First-principles data

At the DFT-LDA level, In substituting for Cu in CuCNS (P63mc) (1 in 18) (remark: doubtful: it includes the strain energy of another functional's geometry) shows a substitution energy of 1.09 eV.
At the PBEsol+SOC level, Ga incorporated on the Si sublattice (next to 4 C) in CSi$_{2}$ (I-4m2, tetragonal) (1 of 20 replaced) shows a substitution energy of 0.15 eV.